Computed values

Within r2SCAN meta-GGA, a Ga atom (neighbours O at 1.84, 1.89, 1.92, 2.06 and 2.09 Å; nearest metal Ga at 2.88 Å; 2.98 Å from the defect) at an O vacancy (charge +1; the missing O was bonded to 4 Ga; nearest metals Ga at 1.8 Å, Ga at 2.0 Å, Ga at 2.2 Å, Ga at 2.4 Å and Ga at 3.0 Å) in amorphous Ga-Zn oxide (Ga:Zn = 5:1) (remark: a learned potential made the glass; this form is never the stable one in HSE06) is found to have a net s spin on the atom (in its PAW sphere) of 0.007 electrons, a net p spin on the atom (in its PAW sphere) of 0.005 electrons and a net d spin on the atom (in its PAW sphere) of 0.001 electrons.

A Zn atom (neighbours O at 1.96, 1.99 and 2.04 Å; nearest metal Zn at 2.79 Å; 5.29 Å from the defect) with the most spin in its sphere at an O vacancy holding one H (charge 0; as H on metal; the missing O was bonded to 4 Zn; nearest metals Zn at 1.9 Å, Zn at 2.1 Å, Zn at 2.1 Å, Zn at 2.7 Å and Zn at 3.3 Å) in amorphous In-Zn oxide (In:Zn = 1:3) was studied in LAK on r2SCAN geometries (remark: a learned potential made the glass; the structure isn't a minimum in HSE06; it may ionize in a larger cell; this form is never the stable one in HSE06), where its net s spin on the atom (in its PAW sphere) equals 0.097 electrons, its net p spin on the atom (in its PAW sphere) equals 0.068 electrons and its net d spin on the atom (in its PAW sphere) equals -0.010 electrons.

Within r2SCAN meta-GGA, a Zn atom (neighbours O at 1.91, 1.99 and 1.99 Å; H at 1.76 Å; nearest metal In at 2.93 Å; 1.76 Å from the defect) at an O vacancy with one H 3.3 Å away (charge 0; as H on metal; the missing O was bonded to 1 In, 1 Ga and 1 Zn; the metals nearest to the vacant site are In at 1.7 Å, Zn at 2.1 Å, In at 2.2 Å, Ga at 3.4 Å and In at 3.5 Å) in In-Ga-Zn oxide (amorphous, 2:1:2 metal atomic ratio) (remark: a learned potential made the glass; this form is never the stable one in HSE06) is found to have a net s spin on the atom (in its PAW sphere) of -0.002 electrons, a net p spin on the atom (in its PAW sphere) of 0.000 electrons and a net d spin on the atom (in its PAW sphere) of 0.009 electrons.

Within LAK on r2SCAN geometries, an H atom (neighbours Ga at 1.58 Å (which has 3 O), Ga at 2.13 Å (3 O); nearest O at 2.58 and 2.76 Å) at an O vacancy holding one H (charge 0; as H on metal; the missing O was bonded to 1 In and 2 Ga; nearest metals Ga at 1.8 Å, Ga at 1.9 Å, In at 2.5 Å, In at 3.3 Å and Ga at 3.4 Å) in amorphous ternary oxide containing indium and gallium in a mole ratio of 1 to 2 (remark: a learned potential made the glass; this form is never the stable one in HSE06) is found to have a net s spin on the atom (in its PAW sphere) of 0.012 electrons.

An H atom (neighbours In at 1.79 Å (which has 4 O), In at 2.16 Å (5 O); nearest O at 2.80 and 2.82 Å) at an O vacancy holding one H (charge 0; as H on metal; the missing O was bonded to 2 In, 1 Ga and 1 Zn; nearest metals In at 1.9 Å, In at 2.5 Å, Zn at 2.6 Å, Ga at 2.9 Å and Zn at 3.4 Å) in a-InGaZnO4 (low density, 4.75 g/cc) was studied in LAK on r2SCAN geometries (remark: a learned potential made the glass; it may ionize in a larger cell; this form is never the stable one in HSE06), where its net s spin on the atom (in its PAW sphere) equals 0.003 electrons.

An O atom (neighbours Zn at 1.87 Å (which has 5 O), Zn at 1.94 Å (4 O), In at 2.19 Å (5 O), In at 2.32 Å (4 O); 4.29 Å from the defect) at an O vacancy holding one H (charge 0; as H on metal; the missing O was bonded to 2 In and 1 Zn; nearest metals Zn at 2.0 Å, In at 2.1 Å, In at 2.6 Å, Zn at 2.8 Å and Zn at 3.0 Å) in amorphous In-Zn oxide (In:Zn = 1:5) was studied in HSE06 on r2SCAN geometries (remark: a learned potential made the glass; it may ionize in a larger cell; this form is never the stable one in HSE06), where its net s spin on the atom (in its PAW sphere) equals 0.006 electrons and its net p spin on the atom (in its PAW sphere) equals 0.045 electrons.

A Zn atom (neighbours O at 1.92, 1.94, 1.98 and 2.21 Å; nearest metal Zn at 2.82 Å; 5.4 Å from the defect) at an O vacancy holding one H (charge 0; as H on metal; the missing O was bonded to 4 Zn; nearest metals Zn at 1.9 Å, Zn at 2.0 Å, Zn at 2.1 Å, Zn at 2.4 Å and Zn at 3.6 Å) in amorphous Ga-Zn oxide (Ga:Zn = 1:5) was studied in HSE06 on r2SCAN geometries (remark: a learned potential made the glass; this form is never the stable one in HSE06), where its net s spin on the atom (in its PAW sphere) equals 0.002 electrons, its net p spin on the atom (in its PAW sphere) equals 0.002 electrons and its net d spin on the atom (in its PAW sphere) equals 0.001 electrons.

An In atom (neighbours O at 2.04, 2.06, 2.11, 2.22 and 2.23 Å; nearest metal Ga at 3.09 Å; 3.73 Å from the defect) at an O vacancy with one H 2.9 Å away (charge 0; as H on metal; the missing O was bonded to 3 In and 1 Zn; the metals nearest to the vacant site are In at 2.1 Å, In at 2.2 Å, Zn at 2.3 Å, In at 2.3 Å and In at 3.6 Å) in amorphous In-Ga-Zn oxide (In:Ga:Zn = 4:1:1) was studied in HSE06 on r2SCAN geometries (remark: a learned potential made the glass; it may ionize in a larger cell; this form is never the stable one in HSE06), where its net s spin on the atom (in its PAW sphere) equals 0.009 electrons, its net p spin on the atom (in its PAW sphere) equals 0.005 electrons and its net d spin on the atom (in its PAW sphere) equals 0.001 electrons.

A Zn atom (neighbours O at 1.89, 1.98, 2.01 and 2.18 Å; nearest metal Zn at 2.92 Å; 4.2 Å from the defect) at an O vacancy holding one H (charge 0; as H on metal; the missing O was bonded to 2 Ga and 1 Zn; nearest metals Ga at 1.8 Å, Ga at 1.8 Å, Zn at 2.2 Å, Ga at 3.0 Å and Zn at 3.1 Å) in amorphous ternary oxide containing gallium and zinc in a mole ratio of 2 to 1 was studied in r2SCAN meta-GGA (remark: a learned potential made the glass; this form is never the stable one in HSE06), where its net s spin on the atom (in its PAW sphere) equals 0.004 electrons, its net p spin on the atom (in its PAW sphere) equals 0.000 electrons and its net d spin on the atom (in its PAW sphere) equals 0.004 electrons.

Within HSE06 on r2SCAN geometries, a Zn atom (neighbours O at 1.90, 1.95 and 2.05 Å; nearest metal Zn at 2.85 Å; 2.08 Å from the defect) with the most spin in its sphere at an O vacancy holding one H (charge 0; as H on metal; the missing O was bonded to 1 Ga and 2 Zn; nearest metals Ga at 1.7 Å, Zn at 2.0 Å, Zn at 2.1 Å, Ga at 2.9 Å and Zn at 3.3 Å) in amorphous ternary oxide containing gallium and zinc in a mole ratio of 1 to 1 (remark: a learned potential made the glass; it may ionize in a larger cell; this form is never the stable one in HSE06) is found to have a net s spin on the atom (in its PAW sphere) of 0.118 electrons, a net p spin on the atom (in its PAW sphere) of 0.072 electrons and a net d spin on the atom (in its PAW sphere) of -0.004 electrons.

Within LAK on r2SCAN geometries, an O atom (neighbours Ga at 1.94 Å (which has 5 O), Zn at 2.02 Å (4 O), Ga at 2.03 Å (4 O), In at 2.31 Å (4 O); 1.83 Å from the defect) at an O vacancy with one H 3.8 Å away (charge 0; as H on metal; the missing O was bonded to 1 In and 2 Ga; the metals nearest to the vacant site are In at 1.5 Å, Ga at 1.8 Å, Zn at 2.3 Å, Ga at 2.8 Å and Zn at 3.7 Å) in In-Ga-Zn oxide (amorphous, 1:2:1 metal atomic ratio) (remark: a learned potential made the glass; this form is never the stable one in HSE06) is found to have a net s spin on the atom (in its PAW sphere) of 0.005 electrons and a net p spin on the atom (in its PAW sphere) of 0.070 electrons.

An In atom (neighbours O at 2.08, 2.10, 2.10, 2.17 and 2.38 Å; nearest metal Ga at 3.05 Å; 4.98 Å from the defect) at an O vacancy holding one H (charge 0; as H on metal; the missing O was bonded to 1 In and 2 Ga; nearest metals Ga at 1.8 Å, Ga at 2.2 Å, In at 2.2 Å, Ga at 2.9 Å and Ga at 3.3 Å) in amorphous In-Ga oxide (In:Ga = 1:5) was studied in HSE06 on r2SCAN geometries (remark: a learned potential made the glass; it may ionize in a larger cell; this form is never the stable one in HSE06), where its net s spin on the atom (in its PAW sphere) equals 0.006 electrons, its net p spin on the atom (in its PAW sphere) equals 0.003 electrons and its net d spin on the atom (in its PAW sphere) equals 0.001 electrons.

Within HSE06 on r2SCAN geometries, a Ga atom (neighbours O at 1.86, 1.89, 1.93 and 2.17 Å; H at 1.65 Å; nearest metal Ga at 3.16 Å; 1.65 Å from the defect) at an O vacancy holding one H (charge 0; as H on metal; the missing O was bonded to 2 In and 2 Ga; nearest metals Ga at 2.0 Å, Ga at 2.0 Å, In at 2.5 Å, In at 2.5 Å and In at 3.5 Å) in In-Ga-Zn oxide (amorphous, 2:3:1 metal atomic ratio) (remark: a learned potential made the glass; this form is never the stable one in HSE06) is found to have a net s spin on the atom (in its PAW sphere) of 0.015 electrons, a net p spin on the atom (in its PAW sphere) of 0.020 electrons and a net d spin on the atom (in its PAW sphere) of 0.003 electrons.

Within HSE06 on r2SCAN geometries, an O atom (neighbours Ga at 1.83 Å (which has 4 O), Zn at 1.89 Å (4 O), In at 2.08 Å (3 O); 3.51 Å from the defect) at an O vacancy holding one H (charge 0; as H on metal; the missing O was bonded to 4 Zn; nearest metals Zn at 1.8 Å, Zn at 2.2 Å, Zn at 2.8 Å, Zn at 2.9 Å and In at 3.4 Å) in In-Ga-Zn oxide (amorphous, 1:3:6 metal atomic ratio) (remark: a learned potential made the glass; it may ionize in a larger cell; this form is never the stable one in HSE06) is found to have a net s spin on the atom (in its PAW sphere) of 0.012 electrons and a net p spin on the atom (in its PAW sphere) of 0.059 electrons.

An O atom (neighbours Ga at 1.86 Å (which has 4 O), In at 2.20 Å (6 O), In at 2.30 Å (3 O), In at 2.56 Å (6 O); 5.27 Å from the defect) at an O vacancy holding one H (charge 0; as H on metal; the missing O was bonded to 3 In and 1 Ga; nearest metals Ga at 2.1 Å, In at 2.5 Å, In at 2.7 Å, In at 3.2 Å and In at 3.2 Å) in amorphous ternary oxide containing indium and gallium in a mole ratio of 1 to 1 was studied in HSE06 on r2SCAN geometries (remark: a learned potential made the glass; this form is never the stable one in HSE06), where its net s spin on the atom (in its PAW sphere) equals 0.006 electrons and its net p spin on the atom (in its PAW sphere) equals 0.049 electrons.

An O atom (neighbours Ga at 1.85 Å (which has 4 O), Ga at 1.88 Å (4 O), Ga at 1.98 Å (4 O); 5.57 Å from the defect) at an O vacancy (charge +1; the missing O was bonded to 3 Ga; nearest metals Ga at 1.9 Å, Ga at 2.2 Å, Ga at 3.1 Å, Ga at 3.1 Å and Ga at 3.2 Å) in Ga2O3 with an amorphous structure was studied in HSE06 on r2SCAN geometries (remark: a learned potential made the glass; this form is never the stable one in HSE06), where its net s spin on the atom (in its PAW sphere) equals 0.017 electrons and its net p spin on the atom (in its PAW sphere) equals 0.070 electrons.